[r2SCAN+rVV10] Cs4La3BiS8 (R-3m): heat of formation = -1.9 eV/atom